{"formula": "Ti4S5Se3", "sg": "P3m1, #156", "case": "P3m1 ordering, 10% unlike pairs", "xc": "rev-vdW-DF2", "calculated band gap [eV]": 0.00}
{"formula": "Al2AsSb", "sg": "R3m", "xc": "HSEsol", "calculated band gap [eV]": 1.00}
{"formula": "Na2Si2O5", "sg": "P4/mmm", "xc": "SevenNet-l3i5 (machine-learned potential)", "lowest optical phonon at the zone centre (negative if imaginary) [cm⁻¹]": 179.3}
{"formula": "NaSbSeTe", "sg": "P3m1", "xc": "GGA-PBEsol", "volume [Å³ per atom]": 33.5}
{"formula": "GeHfO4", "sg": "P21/m", "xc": "GGA-PBEsol", "remark": "doubtful", "hole mass (harmonic mean over directions) [m_e]": 3.640}
{"formula": "SnCSi14", "sg": "P-42m, #111", "xc": "GGA-PBEsol", "density [g/cm³]": 2.832, "mean distance to the nearest neighbour [Å]": 2.233, "lattice constant a [Å]": 5.368, "lattice constant c [Å]": 10.66, "mean distance from the C site to its 4 nearest neighbours [Å]": 1.981}
{"formula": "WTi3O8", "sg": "C2/m", "xc": "GGA-PBE", "lattice constant a [Å]": 9.440, "lattice constant b [Å]": 5.923, "lattice constant c [Å]": 4.708, "density [g/cm³]": 5.747, "mean distance to the nearest neighbour [Å]": 1.974, "β of the conventional cell [°]": 91.04}
{"formula": "MnFePdNi5", "sg": "P4/mmm", "xc": "r2SCAN+rVV10", "net magnetic moment [μB per atom]": 1.33}
{"formula": "Co4GeSi3", "sg": "R3, #146", "case": "under 4 GPa pressure", "xc": "GFN1-xTB (tight binding)", "remark": "without LO-TO splitting", "highest zone-center phonon frequency [cm⁻¹]": 431}
{"formula": "CuAu-type InCuSe2", "case": "+3% strain applied along the [001] axis", "xc": "HSE", "calculated smallest direct gap [eV]": 0.569, "observed": "InCuSe2 (chalcopyrite, I-42d): band gap = 1.05 eV (p-type)"}
{"formula": "WGe2SiO8", "sg": "C2", "xc": "PET-OMat-S (machine-learned potential)", "lowest optical phonon at the zone centre (negative if imaginary) [cm⁻¹]": 35.12}
{"formula": "NbAg3S4", "sg": "P-43m, #215", "xc": "AM05+U", "mean electron effective mass [electron masses]": 1.41}
{"formula": "CdHgZn2S4", "sg": "P3m1", "case": "+2% biaxial strain in the (10-10) plane, other dimensions held", "xc": "SevenNet-l3i5+D3(BJ) (machine-learned potential)", "energy relative to the unstrained cell [meV/atom]": 8.119, "mean in-plane stress, positive in tension [GPa]": 2.762}
{"formula": "MnP-type NiSi", "case": "applied [010]–[100] shear of +3%", "xc": "PET-OMat-S (machine-learned potential)", "remark": "doubtful: it relaxed to a cell whose proportions differ from the given one's by over 8%", "energy relative to the unstrained cell [meV/atom]": 4.022, "shear stress [GPa]": 3.541}
{"formula": "Ga2InScO6", "sg": "P-3m1, #164", "case": "applied [0001]–[1-100] shear of +1.5%", "xc": "GGA-PBE", "mean distance to the nearest neighbour [Å]": 2.003, "shortest distance from O to its first shell of neighbours [Å]": 1.933, "longest distance from O to its first shell of neighbours [Å]": 2.224}
{"formula": "MnSe", "sg": "R-3m, #166", "case": "under 6 GPa pressure", "xc": "BLYP", "largest spin moment on one atom [μB]": 4.069}
{"formula": "rhombohedral AlBiO3", "case": "2.5 GPa, relaxed from the P1 structure", "xc": "PET-OMAD-S (machine-learned potential)", "volume [Å³ per atom]": 10.8}
{"formula": "CoNiSi2", "sg": "Pmc21", "case": "at 3 GPa", "xc": "GGA-PBE", "volume [Å³ per atom]": 11.8}
{"formula": "PdSi", "sg": "P2_13, #198", "xc": "PET-MAD-S 1.6 (machine-learned potential)", "longitudinal speed of sound in a polycrystal [km/s]": 4.721, "transverse speed of sound in a polycrystal [km/s]": 1.634, "elastic Debye temperature [K]": 228.6}
{"formula": "VMgAsO6", "sg": "Cm, #8", "xc": "GLLB-SC", "calculated band gap [eV]": 3.97}
{"formula": "SnSi5Ge6", "sg": "C2, #5", "case": "+2% biaxial strain parallel to (010)", "xc": "HSE06@PBE", "calculated band gap [eV]": 0.64}
{"formula": "FeSrKO3", "sg": "Cmce, #64", "xc": "PBE+U", "net magnetic moment [μB per atom]": 0.00}
{"formula": "SnSiO4", "sg": "P2_1, #4", "xc": "MACE-MPA-0 (machine-learned potential)", "remark": "without LO-TO splitting", "highest zone-center phonon frequency [cm⁻¹]": 1034}
{"formula": "SnPbZrTiO6", "sg": "Imm2", "case": "+1.2% biaxial strain in the (001) plane", "xc": "PET-OMAD-S (machine-learned potential)", "volume [Å³ per atom]": 13.4}